Simulation summary

r²SCAN run on KP2N3F2 (space group Pmn21, orthorhombic) finished: net magnetization = 0.00 μB per atom
r2SCAN+D4 run on GaTeI (space group Pnma, orthorhombic) finished: net magnetization = 0.00 μB per atom
r²SCAN run on LaNiC2 (space group Cc, monoclinic) finished: net magnetization = 0.00 μB per atom
r2SCAN+U run on NiCoF4 (space group Cmmm, orthorhombic) finished: net magnetization = 0.17 μB per atom
r²SCAN run on SrHgPb (space group P63mc) finished: net magnetization = 0.00 μB per atom
r2SCAN+rVV10 run on HfGeTe4 (space group C2/m, monoclinic) finished: net magnetization = 0.00 μB per atom
r2SCAN+rVV10 run on PtSc6Cl10 (space group P-1, triclinic) finished: net magnetization = 0.00 μB per atom
r2SCAN+rVV10 run on Na2TiSe2S (space group C2/c, monoclinic) finished: net magnetization = 0.00 μB per atom